Calculated properties

| crystal | system | theory | calculated initial thin-slab band gap including surface states [eV] | position of the slab's highest filled level prior to reaction, with the vacuum level set to zero [eV] | position of the slab's lowest empty level prior to reaction, with the vacuum level set to zero [eV] | calculated thin-slab bandgap (transition state, surface states included) [eV] | calculated thin-slab band gap including surface states after the reaction step and removal of any gaseous product [eV] | vacuum-aligned highest occupied level of the product slab, free of gaseous products [eV] |
|---|---|---|---|---|---|---|---|---|
| low-cristobalite SiO2(101) carrying 4.9 single silanol (≡Si–OH) sites per nm² | etch step (*O)SiF3 + H2(g) → *OH + SiHF3(g) (H2 breaking the last Si-O back bond; once the site has reacted with 2 HF), 1.63 nm² slab model | HSE06-D3(BJ)//r2SCAN+rVV10 | 7.73 | -9.20 | -1.47 | 7.71 | 7.81 | -9.28 |